Computed values

TaWMo3P5 in P3m1, neutral molybdenum on the phosphorus site (site 4 of 5), 30-atom cell, chemical potentials of the pure elements by DFT-PBE (remark: doubtful: it includes the strain energy of another functional's geometry) => E_f 5.09 eV
Y2ScGaN4 in R3m, neutral vacancy on the yttrium sublattice (site 1 of 2), 32-atom cell, chemical potentials of the pure elements by DFT-PBEsol => E_f 8.87 eV
Mg2Cd3Te5 in Cm, neutral vacancy on the tellurium sublattice (site 3 of 5), 30-atom cell, chemical potentials of the pure elements by MACE-MPA-0 (machine-learned potential) => E_f 3.81 eV
Ca3GeO in Imma, neutral hydrogen interstitial, 30-atom cell, chemical potentials of the pure elements by DFT (LDA) (remark: doubtful: it includes the strain energy of another functional's geometry) => E_f 0.34 eV
TaNbN2 in Pm, neutral N vacancy (next to 5 Ta), 24-atom cell, from the pure elements by DFT-PBE => E_f 3.29 eV
Ti3NbC2 in Imm2, neutral Ti vacancy (site 3 of 3), 24-atom cell, from the pure elements by PET-OMAD-S (machine-learned potential) => E_f 4.68 eV
ScInN2 in R-3m, neutral scandium on the indium site, 28-atom cell, chemical potentials of the pure elements by DFT (LDA) (remark: doubtful: it includes the strain energy of another functional's geometry) => E_f -4.63 eV
In5GaAlN7 in R3m, neutral vacancy on the nitrogen sublattice (site 4 of 7), 42-atom cell, chemical potentials of the pure elements by DFT-PBE => E_f 1.33 eV
Mo3WS8 in Imm2, neutral interstitial molybdenum, 24-atom cell, chemical potentials of the pure elements by DFT (LDA) (remark: doubtful: it includes the strain energy of another functional's geometry) => E_f 1.97 eV
MoSSe in P-3m1, neutral Se vacancy, 24-atom cell, from the pure elements by r2SCAN+D3(BJ) => E_f 2.95 eV
AuIn2 in P4/nmm, neutral oxygen interstitial, 24-atom simulation cell, In-rich chemical potentials by r2SCAN+rVV10 (remark: doubtful: it includes the strain energy of another functional's geometry) => E_f -2.30 eV
MgCaO2 in R-3m, neutral Mg vacancy, 28-atom cell, from the pure elements by DFT-PBE (remark: doubtful: it includes the strain energy of another functional's geometry) => E_f 7.82 eV
HfSiSe in Pmmn, neutral Se vacancy, under -1% of biaxial strain in the (100) plane, 24-atom cell, from the pure elements by PET-OMat-S (machine-learned potential) => E_f 3.00 eV
LuSi2TaO8 in I-4, neutral vacancy on the silicon sublattice (site 1 of 2), 24-atom cell, chemical potentials of the pure elements by SevenNet-0 (machine-learned potential) => E_f 12.71 eV
ScB7N8 in Cm, neutral vacancy on the nitrogen sublattice (site 7 of 8), 48-atom cell, chemical potentials of the pure elements by rev-vdW-DF2 => E_f 8.00 eV
GeSi2N4 in Pm, neutral vacancy on the nitrogen sublattice (site 2 of 8), 28-atom cell, chemical potentials of the pure elements by revPBE+D3(BJ) (remark: doubtful: it includes the strain energy of another functional's geometry) => E_f 3.38 eV
SnGeSi2O8 in C2, neutral O vacancy (site 2 of 4), 24-atom cell, from the pure elements by DFT-PBE (remark: doubtful: it includes the strain energy of another functional's geometry) => E_f 3.62 eV
ZrTiSi2 in Pmc21, neutral Zr-on-Ti antisite, 32-atom cell, from the pure elements by DFT (r2SCAN) => E_f -0.41 eV
Be2Li in Fd-3m, neutral Li-on-Be antisite, 48-atom cell, Be-rich by PET-MAD-S 1.6 (machine-learned potential) => E_f 0.56 eV
Ga6NP2As3 in Cm, neutral vacancy on the gallium sublattice (site 2 of 6), 36-atom cell, chemical potentials of the pure elements by DFT (r2SCAN) => E_f 4.16 eV
Hf3ZrO8 in I-42m, neutral vacancy on the oxygen sublattice (next to 2 Hf), 24-atom cell, chemical potentials of the pure elements by DFT (r2SCAN) (remark: doubtful: it includes the strain energy of another functional's geometry) => E_f 6.71 eV
ZrTiN2O in Cc, neutral vacancy on the nitrogen sublattice (site 1 of 2), 30-atom cell, chemical potentials of the pure elements by SevenNet-l3i5+D3(BJ) (machine-learned potential) => E_f 3.51 eV
LiH2OBr in Cmcm, neutral interstitial oxygen, 40-atom cell, chemical potentials of the pure elements by MACE-MPA-0+D3(BJ) (machine-learned potential) => E_f 0.32 eV
Si3Ge3N8 in R3, neutral H interstitial, 28-atom cell, from the pure elements by DFT-PBE (remark: doubtful: it includes the strain energy of another functional's geometry) => E_f 2.69 eV